Calculated properties

reconstructed, unterminated β-Si3N4(0001) slab, recoil ejection of Si from the surface, Si bonded to 4 N atoms of the slab and 0.61 Å lower than the highest atom, initial velocity along the outward normal, 1.50 nm² supercell, T = 0 K
functional: r2SCAN
mean length of its Si-N bonds to the surface (before the kick): 1.76 Å
Bader charge of the kicked Si (before the kick): 3.00 e
mean Bader charge of the N bonded to it (before the kick): -2.23 e